Simulation summary

| Compound | Space group | Method | Remark | Energy barrier for CO₂ dissociation from the molecularly adsorbed state (r²SCAN) [eV] | r2SCAN activation energy for CO₂ dissociation from the gas phase [eV] | r2SCAN energy of CO₂ fragments coadsorbed on neighboring sites [eV] | Transition-state (TS) energy for CO₂ splitting at the r2SCAN level [eV] |
|---|---|---|---|---|---|---|---|
| Sn₅In₃₆CuNi₁₇Na(010) slab | No. 1 | DFT (r2SCAN) | on the NaIn3 side of (010), C next to Ni, O to In and Na | 0.72 | 0.21 | -0.67 | 0.21 |